Calculated properties

ωB97X-D3(BJ) gives gaseous SiFBr3⁺ (doublet, cation of: tribromofluorosilane) a largest Br-Si-F angle of 116 degrees.